Calculated properties

formula	symmetry	case	theory	remark	result
wurtzite GaN	P63mc	As on N's site next to As on N's site, charge 0, atom: N with 4 Ga at 1.91 to 1.95 Å, 3.4 Å from the defect	r²SCAN ΔSCF	such values missed their lab check	N 1s core-electron binding energy shift (ΔCEBE) relative to the pristine lattice -0.12 eV; initial-state N 1s binding-energy shift with respect to the pristine crystal -0.10 eV; ΔEB(N 1s) due to final-state effects (vs. the pristine host) -0.02 eV
the gas-phase reaction Si(CH3)3(N(CH3)2) → Si(CH3)3(NCH3) + CH3	-	-	RPBE//PBE0-D3(BJ)	-	molar reaction enthalpy at 298 K 296.9 kJ mol⁻¹
reaction Pt(acac)2* → Pt(CH3C(O)CHC(CH2)O)(acac)* + H* on Si-terminated PtSi(011) (axes b < a < c)	-	acac: acetylacetonate	optB88-vdW//rev-vdW-DF2	the same calculation in rev-vdW-DF2 missed its lab check	activation energy (Ea) relative to the adsorbed reactant state 1.07 eV; apparent activation energy relative to the gas-phase reactant -1.24 eV
bare Si0.75Ge0.25(001)-2×1 surface, epitaxially strained to silicon (−1.0%)	-	reaction As (adatom) + Si (top layer) → As (top layer) + Si (adatom) (an adatom's exchange into the top layer), 2.36 nm² cell	r²SCAN+rVV10	a bare dimer is flat rather than buckled in some state; one random arrangement of the alloy	zero-point vibrational energy correction to the barrier height -0.03 eV; change in zero-point energy on reaction -0.01 eV
hydroxylated m-ZrO2(-111) with 4.5 × 10¹⁴ bridging OH/cm²	-	reaction O-H* + MoCl5 → O-MoCl4* + HCl at a full inhibitor layer of acetylacetone (enol) (bound by Hacac + OH* → C5H7O2* + H2O; 3.0 per nm²), 1.33 nm² cell, gas at 10 Pa	transition-state theory on optB88-vdW//r²SCAN+rVV10	not checked against measurements; an unconfirmed saddle; with estimated vibrations	log10 of the reaction probability per surface collision at 400 °C -14.8
reaction Rh(hfac)* + O* → Rh* + CF3C(O)2CHC(CF3)O* on Rh(111)	-	hfac: hexafluoroacetylacetonate	rev-vdW-DF2	the saddle is only one stage's, and another may be higher; DFT didn't follow the whole path	breaking Rh-O bond distance at the TS 2.10 Å; C-O bond length in the transition state (forming bond) 1.81 Å; absolute value of the transition-state imaginary frequency, frozen slab 298 cm-1; net Bader charge of the adsorbate at the transition state -0.89 e; ZPE correction to Ea,fwd -0.02 eV
elementary step SiH2OC(CF3)(CHC(CF3)(O))* → SiH2* + hfac* over Ir(111)	-	hfac: hexafluoroacetylacetonate	harmonic transition-state theory on r²SCAN+rVV10//rev-vdW-DF2	the same calculation in rev-vdW-DF2 missed its lab check on barriers; further bonds break past the saddle	300 °C reverse rate constant per site at unit coverages, log10(k/s⁻¹) 7.5
Cu(111) under a methylated silica monolayer that faces it with 4 Si–H groups per Si8O12 cell	-	a model of a low-k dielectric	RPBE+D4	not checked against measurements; an idealized interface	work of adhesion of the interface 0.348 J/m2